First-principles data

* zinc-blende GaAs in F-43m, Si on Ga's site next to a vacancy of Ga, in its lowest form at each charge: HSE06 (remark: it may have changed its form) ΔEf at -2% biaxial strain in the (001) plane, lowest-energy defect orientation, q = -1, EF = E_VBM -390 meV